gas-phase dissociative ionization e⁻ + OSiMe3 → SiMe3 + O⁺ + 2 e⁻, parent molecule: trimethylsiloxyl radical | CCSD(T)//ωB97X-D3(BJ) (remark: not checked against measurements) | thermochemical threshold Eth(0 K) 18.40 eV
gas-phase dipolar dissociation e⁻ + CF3NO → CF3⁻ + NO⁺ + e⁻, parent molecule: trifluoronitrosomethane | CCSD(T)//ωB97X-D3(BJ) (remark: not checked against measurements) | thermochemical threshold Eth(0 K) 9.16 eV